formula & case & theory & remark & result \\
\hline
GaAs:Si (F-43m, N_Si = 8.1×10²⁰ cm⁻³, 3.7% of Ga sites) & periodically doped with neutral impurities, r2SCAN cell parameters from before doping, excluding SOC & LAK on r²SCAN geometries & the same calculation in HSE06 missed its lab check; the sampled k-points may miss some valleys & increase in the optical gap ΔE$_g$,opt (undoped host, equal electron density in jellium) 0.651 eV; Drude effective mass of the pure host with as many conduction electrons on a homogeneous positive background 0.217 m_0; Drude plasma frequency of the pristine host with the same electron concentration and a uniform compensating background 2.27 eV \\
CH$_3$F/W(110) & - & rev-vdW-DF2 & - & minimum adsorbate–surface F–W distance 2.42 Å; largest C-H bond length inside the adsorbate 1.10 Å; intra-adsorbate C–F bond length 1.43 Å \\
β-silicon nitride & oxygen–carbon complex (O$_{\mathrm{N}}$–C$_{\mathrm{N}}$), lowest-energy configuration for each charge state & HSE & the pair may not be bound; not checked against measurements & relaxation volume in charge state +1 with the Fermi level at the valence band maximum 2.6 Å3; trace of the relaxation volume tensor for q = +1, E$_F$ at the CBM 4.8 Å3 \\
AlN (wurtzite), Yb content 16.7% of cation sites & zero external stress, random alloy modelled by one Al$_{40}$Yb$_8$N$_{48}$ SQS, no domain walls & r²SCAN+rVV10 & - & clamped-ion contribution to the piezoelectric constant e33 -0.47 C/m2; e33 − e33^(0), with e33^(0) the clamped-ion term 2.34 C/m2; clamped-ion elastic stiffness C33 414 GPa \\
gaseous Rh(hfac)(CO) & name: carbonyl(hexafluoroacetylacetonato)rhodium & ωB97M-V//ωB97X-D3(BJ) & - & contribution of rhodium 4d atomic orbitals to the molecular orbital that loses an electron on vertical ionization 85 %; contribution of rhodium 5s atomic orbitals to the molecular orbital that loses an electron on vertical ionization 8 %; contribution of oxygen 2p atomic orbitals to the molecular orbital that loses an electron on vertical ionization 4 %; r$_{rms}$ of the orbital vacated on vertical ionisation 1.2 Å \\
gaseous GaEtCl2 & name: dichloro(ethyl)gallium & ωB97M-V//ωB97X-D3(BJ) & not checked against measurements & adiabatic ionization energy 9.69 eV; adiabatic electron affinity (AEA) 1.15 eV; vertical detachment energy of the anion 2.33 eV \\
C$_2$H$_6$ on unpassivated RuAl(110) & molecular adsorption, coverage 1.00 nm⁻² & r²SCAN+rVV10 & - & total Bader charge summed over the adsorbate atoms, net of nuclear charge -0.01 e; adsorbate-induced work-function shift, Δφ -0.48 eV \\
gas-phase dissociation TiCl3(NHtBu) → TiCl2(NHtBu) + Cl & - & r²SCAN-D4//ωB97X-D3(BJ) & not checked against measurements & 0 K bond dissociation energy 4.36 eV \\
amorphous InGaZnO4 & Ga atom (bonded to 4 O; 3.77 Å from the defect) at interstitial H (charge +1; as a hydroxyl; nearest metals Ga at 2.5 Å, Zn at 2.5 Å, Zn at 2.7 Å, Ga at 2.7 Å and Ga at 2.8 Å) & r²SCAN & such values missed their lab check; a learned potential made the glass; includes a lasting rearrangement of the glass; the sign means little, as η is near 1 & C_Q (e²qQ/h) of ⁷¹Ga -16.0 MHz; η$_Q$ 0.92 \\
Σ3 (111)[1-10] symmetric tilt grain boundary in rock-salt HfN & - & r²SCAN & - & largest interstitial void radius, measured to the nearest nucleus 1.97 Å \\
silicon (100)-(2×1) with a single hydrogen on each dimer atom & etch step (*Si)2(*SiH)GeF + HF(g) + H2O(g) → (*Si)(*SiH)GeF2 + *SiH + H2O(g) (HF breaking the Ge-Si back bond, with H2O as the proton's relay; Ge in place of the reacting Si atom), surface area of 1.18 nm² per cell & r²SCAN+rVV10 & - & r(Ge-F) at the TS, bond formed 1.82 Å; r(O-H) at the TS, bond formed 1.00 Å; r(Si-H) at the TS, bond formed 1.83 Å; F-H separation at the saddle point (bond broken in the reaction) 1.52 Å; O-H separation at the saddle point (bond broken in the reaction) 1.21 Å; Ge-Si separation at the saddle point (bond broken in the reaction) 3.05 Å \\
SiBr$_3$/Mo(321) & - & rev-vdW-DF2 & some starts fell apart, so it may be short-lived & q$_{Bader}$(ads) -0.73 e; work function change upon adsorption at one adsorbate per 1.11 nm² -0.40 eV; highest harmonic wavenumber of the adsorbate 260 cm⁻¹ \\
isolated Mg⁰–Hg⁰ atom pair & lowest electronic state found, head-on collision, vs. center-of-mass energy & scalar-relativistic CCSD(T) & not checked against measurements & distance of closest approach at 1 eV 2.345 Å; distance of closest approach at 3 eV 2.020 Å; distance of closest approach at 10 eV 1.662 Å; distance of closest approach at 30 eV 1.356 Å; distance of closest approach at 100 eV 1.057 Å; distance of closest approach at 300 eV 0.801 Å \\
amorphous InGaZnO_x (In/Ga/Zn molar ratio 3/1/1) & O atom (bonded to 4 In; 3.82 Å from the defect) at interstitial H (charge +1; as a hydroxyl; nearest metals In at 2.4 Å, In at 2.5 Å, In at 2.6 Å, Ga at 3.1 Å and In at 3.1 Å) & LAK on r²SCAN geometries & such values missed their lab check; a learned potential made the glass & ¹⁷O quadrupole coupling C_Q (eQV_zz/h) 2.42 MHz \\
splitting of chemisorbed COOH into adsorbed CO$_2$ and a hydrogen adatom on Si-terminated MoSi$_2$(112) with the tetragonal structure & - & harmonic transition-state theory on optB88-vdW//rev-vdW-DF2 & the same calculation in rev-vdW-DF2 missed its lab check on barriers & log10 of the forward rate constant in s⁻¹ at 200 °C 12.5; log10 of the forward rate constant in s⁻¹ at 300 °C 12.6; log10 of the forward rate constant in s⁻¹ at 400 °C 12.7; log10 of the site-normalized backward rate constant in s⁻¹ at unit coverages, 300 °C 4.2 \\
gas-phase reaction AlH2(OiPr) → AlH2 + OiPr & - & PBE0-D3(BJ) & not checked against measurements & bond dissociation enthalpy at 298 K 461.3 kJ/mol; entropy of reaction at 298 K and 1 bar 163 J/(mol K) \\